calcium zirconate (010)/InGaO$_{3}$ (11$\bar{2}$0) interface; r2SCAN+rVV10; work of interfacial separation 2.24 J m⁻²; minimum atom–atom distance between film and substrate 1.94 angstrom; interface dipole potential -1.94 eV